Calculated properties

When hexagonal Ag4BC3 in P-6m2, #187 is calculated with SevenNet-0 (machine-learned potential), the heat of formation is 0.55 eV/atom.